DFT results

## trigonal Ag1 La1 Mg1 (space group P31m), Ag-site Pt (next to 3 La and 6 Mg), 1 in every 9 substituted
r²SCAN results
DOS within ~0.4 eV of E_F: 0.903 states/eV per atom

## NbO (space group Pm-3m), W substituting for Nb, 8.33% W
HISS results
DOS within ~0.4 eV of E_F: 0.248 states/eV per atom